Within r2SCAN+rVV10, a free-standing (001) film of 2 cation layers cut from α-PbO2-type (Pbcn) TiO2 (indexed on a 4.5 × 5.5 × 4.9 Å cell, bare) (remark: not checked against measurements; the film left that phase as it relaxed, and what it became depends on the search) is found to have a half the slab's total excess 2D stress along the 4.54 Å lattice vector (tensile positive) of -0.24 N/m, an excess in-plane normal force per unit width per face perpendicular to the 4.54 Å cell edge (positive in tension) of 0.42 N/m and a magnitude of the excess stress σ_xy per face (x along the 4.54 Å cell edge) of 0.00 N/m.